First-principles data

- Zr2TiNi4Sb4 (I-42m), P substituting for Sb (site 1 of 2), 1 in 12: DFT (LDA) computed largest energy gap near the Fermi level 0.525 eV, computed E_LUMO − E_HOMO 0.525 eV
- Mg2Zr2Ti (I4/mmm), neutral Mg vacancy, 65-atom cell, from the pure elements: SOGGA (remark: doubtful: it includes the strain energy of another functional's geometry) E_form 1.54 eV
- intermetallic Ti5TaRu6(001) (Immm), thickness t = 6.5 Å: DFT-PBEsol surface formation energy 2.79 J/m^2
- MgSn4Se5 (magnesium tin selenide) (C2/m), As-for-Se substitution (AsSe) (site 2 of 3), 1-in-15 replacement: DFT-r2SCAN length of lattice vector a 7.200 Å, unit cell dimension b 4.157 Å
- CaH2PbO2Br2 (Cm), N-for-O substitution (NO) (3-fold site), 1-in-8 replacement: DFT-HSE06 computed E_LUMO − E_HOMO 2.110 eV, total spin moment ms of the cell 1 μ_B
- Ge2STe (P21/m), (100) surface, 11.5 Å film: DFT-HSE06 (remark: doubtful: the cells may differ in a second way, such as a distortion that only some of them made, so their differences needn't come from the stated change) computed band gap Eg 1.40 eV
- calcium zirconate (CaZrO3) (Cmcm), (010) surface plane, thickness t = 10.3 Å: HISS EA 1.08 eV
- beta1-Cu3Al, Ru-for-Al substitution (RuAl), 1-in-8 replacement: DFT-PBEsol density of states N(E) averaged over approximately EF ± 0.4 eV 0.349 states/eV per atom
- intermetallic ScHfPt4In2 (P-6m2), W-for-Hf substitution (WHf), 1-in-4 replacement: DFT-r2SCAN length of lattice vector a 4.463 Å, lattice parameter c 8.538 Å, average nearest-neighbor distance at the 8-coordinate dopant site 2.834 Å, volumetric strain based on volume per atom -0.972 %
- intermetallic Ag4CuPd5 (Amm2): DFT-r2SCAN mean atomic volume 15.5 Å³/atom
- Cs2OsO2F4 (C2/m), (010) surface, 6.3 Å film: HSEsol+SOC EA 2.85 eV
- Zr5Sn4 (P63/mcm), Pb substituting for Sn (8-fold site), 12.5% Pb: DFT-PBEsol density of states N(E) averaged over approximately EF ± 0.4 eV 0.594 states/eV per atom